Computed values

gaseous TaCl4(hfac), name: tetrachloro(hexafluoroacetylacetonato)tantalum
functional: ωB97X-D3(BJ)
shortest Ta-Cl distance (center to ligand): 2.268 Å
longest Ta-Cl distance (center to ligand): 2.319 Å
Ta-O distance (center to ligand): 2.105 Å
smallest Cl-Ta-Cl angle: 95 degrees
largest Cl-Ta-Cl angle: 164 degrees
smallest Cl-Ta-O angle: 84 degrees